Simulation summary

## orthorhombic TaCo in Pmma, No. 51
SCAN+rVV10 results
mean atomic volume: 13.6 Å³/atom